Calculated properties

Formula	Symmetry	Case	Theory	Density of states within about 0.4 eV of the Fermi energy [states/eV per atom]
α-NbPt₃	-	-	r²SCAN+D3(BJ)	0.555
HfTiMoNi	P4mm	neutral Ti vacancy, 32-atom cell	optPBE-vdW	0.918